Computed values

Crystal & Space group & System & Theory & Remark & Result \\
\hline
ruthenium dinitride & Pnnm & at 9 gigapascals & PET-OMAD-S (machine-learned potential) & - & lowest ω_opt(Γ) (< 0 if imaginary) 182.2 cm-1 \\
CrAuSe₄ & P2/m & - & PBEsol+DMFT & - & largest paramagnetic-state d-shell local moment at long times 3.252 Bohr magnetons; largest unscreened (instantaneous) d-shell local moment 3.471 Bohr magnetons \\
Ag₂SnSTe₂ & Cmc2₁ & - & SCAN+rVV10 & doubtful: it includes the strain energy of another functional's geometry & heat of formation -0.1 eV/atom \\
Rb₂Na₂MgZn₃As₄ & Fmm2 & - & PBEsol & doubtful: the gap is so narrow that the bands may be inverted & harmonic mean of the directional hole effective masses 0.428 m_0 \\